Calculated properties

Q: What does WC give for the point defect Sb_In in InTe in Fm-3m (12.5% Sb doping) (remark: doubtful: the k-mesh, or the interpolation on it, may be too coarse)?
A: The density of states within about 0.4 eV of the Fermi level is 0.459 states/eV per atom.

Q: What does DFT-HSE06 give for the point defect S_C in Co3GaC in Pm-3m (substitution level 1/7)?
A: The density of states within about 0.4 eV of the Fermi level is 0.386 states/eV per atom.

Task: estimate the DFT-PBEsol result for the (110) surface of MnPd4Cu4 in I4/mmm (11.1 Å film).
Answer: surface energy 1.76 J/m²

Q: What does PBEsol+SOC give for SrVCoP2 in I-4m2?
A: The density of states within about 0.2 eV of the Fermi level is 0.847 states/eV per atom, the largest spin moment on one atom is 0.400 μB and the largest orbital moment on one atom, in size is 0.005 μB.

Q: What does PET-OMAD-S+D3(BJ) (machine-learned potential) give for Ga8Te5S3 in Pm?
A: The formation energy is -0.40 eV per atom.

Task: estimate the DFT-PBEsol result for the neutral point defect P_i in Hf4Bi2AsP in P-3m1 (32-atom simulation cell).
Answer: density of states within about 0.4 eV of the Fermi level 0.343 states/eV per atom

Q: What does DFT (LDA) give for a (100) film of Pt2AgZn2 (about 7 Å thick (on the ordered crystal's own axes), with Ni for the outermost Pt)?
A: The density of states within about 0.2 eV of the Fermi level is 0.432 states/eV per atom.

Q: What does HISS give for MgPbSnS3 in P3m1?
A: The calculated band gap is 0.63 eV.

Task: estimate the DFT (LDA) result for the (11-20) TiMo3Ga2C2 surface in P3m1 (6.1 Å slab) (remark: doubtful: it includes the strain energy of another functional's geometry).
Answer: surface energy 2.86 J/m²

Q: What does rev-vdW-DF2 give for SiBiTe3 in P-31m?
A: The volume is 33.5 Å³ per atom.

Q: What does DFT-HSE06 give for Pt2BiSbAs2 in P21 (remark: doubtful: it includes the strain energy of another functional's geometry)?
A: The energy of mixing from PtSbAs and PtBiAs in the P213 structure is 7.900 meV/atom.

Task: estimate the DFT-HSE06 result for the (001) surface of LuScO3 in Pnma (10.6 Å film).
Answer: calculated band gap 4.84 eV

Q: What does DFT-HSE06 give for the (10-10) Hf3Zr3AuSb2 surface in P-62m (13.3 Å slab) (remark: doubtful: it includes the strain energy of another functional's geometry)?
A: The surface energy is 1.84 J/m².

Task: estimate the N12 result for the (11-20) Cs3K2AuAs2 surface in R-3m (11.9 Å slab) (remark: doubtful: it includes the strain energy of another functional's geometry).
Answer: surface energy 0.23 J/m²

Task: estimate the DFT-PBEsol result for the (100) Ni4ZnAl surface in C2/m (7.6 Å slab).
Answer: density of states within about 0.2 eV of the Fermi level 1.146 states/eV per atom

Task: estimate the DFT-r2SCAN result for the (110) surface of Cu5Al4 in I4/mmm (22.2 Å film) (remark: doubtful).
Answer: density of states within about 0.2 eV of the Fermi level 0.290 states/eV per atom

Task: estimate the DFT-HSE06 result for the (100) HfZr2N surface in Cmc21 (6.4 Å slab).
Answer: density of states within about 0.2 eV of the Fermi level 0.611 states/eV per atom

Q: What does DFT-r2SCAN give for a neutral Ga-on-P antisite (site 3 of 3) in Ga2Al2NP3 in P1 (32-atom cell)?
A: The mean outward shift of the defect site's first shell of neighbours is 0.065 Å and the largest shift of a host atom is 0.225 Å.

Q: What does PBEsol+DMFT give for the (100) PdAu surface in Pmma (4.7 Å slab)?
A: The calculated band gap is 0.00 eV.

Task: estimate the DFT-HSE06 result for the (110) Ta4W5Mo surface in P4/mmm (9.0 Å slab).
Answer: work function 4.78 eV

Q: What does MACE-MPA-0 (machine-learned potential) give for the neutral point defect O_i in YCuAl2 in C2/m (36-atom cell, μ_i = μ_i(pure element))?
A: The formation energy is -4.03 eV.

Q: What does PET-OMat-S (machine-learned potential) give for the neutral point defect V_Y in LiYS2 in I41/amd (32-atom cell, μ_i = μ_i(pure element))?
A: The formation energy is 9.25 eV.

Task: estimate the DFT-r2SCAN result for LiTiRhPb in F-43m.
Answer: volume 16.1 Å³ per atom

Task: estimate the DFT-r2SCAN result for an iridium-for-bismuth substitution (site 2 of 2) in rhombohedral barium bismuthate in R-3, #148 (1 in 8).
Answer: lattice constant a 6.149 Å, lattice constant c 14.88 Å, mean distance from the doped site to its 6 nearest neighbours 1.996 Å and change in volume per atom -2.019 %